| Crystal | System | Method | Remark | Result |
|---|---|---|---|---|
| amorphous indium-zinc oxide (2:1 In:Zn) | In atom (bonded to 5 O; 3.59 Å from the defect) at an O vacancy (charge +2; the missing O was bonded to 3 In and 1 Zn; nearest metals In at 2.3 Å, In at 2.5 Å, In at 2.6 Å, In at 2.8 Å and Zn at 2.9 Å) | r2SCAN meta-GGA | such values missed their lab check, which had only other elements; a learned potential made the glass; includes a lasting rearrangement of the glass; the sign means little, as η is near 1 | nuclear quadrupole interaction constant C_Q(¹¹⁵In) 162 MHz; electric field gradient asymmetry parameter 0.94 |
| amorphous InGaZnO_x (In/Ga/Zn molar ratio 3/2/1) | In atom (bonded to 5 O; to 6 O without the defect; 3.84 Å from the defect) at interstitial H (charge -1; as a hydroxyl; nearest metals In at 2.6 Å, Ga at 2.6 Å, In at 2.6 Å, In at 2.6 Å and Ga at 2.9 Å) | HSE06 on r2SCAN geometries | such values missed their lab check, which had only other elements; a learned potential made the glass; it may ionize in a larger cell; metals trap two of the electrons, and in HSE06 such forms are almost never as stable as charge +1 | nuclear quadrupole interaction constant C_Q(¹¹⁵In) 292 MHz |